{"formula": "fluorite CoSi2 Σ11 (113)[1-10] symmetric tilt boundary with Sn replacing Si", "case": "1.07 solutes per nm² of boundary", "xc": "DFT (r2SCAN)", "closest Sn-Co approach [Å]": 2.52, "closest Sn-Si approach [Å]": 2.70, "GB expansion along the plane normal, referenced to the clean GB [Å]": 0.08}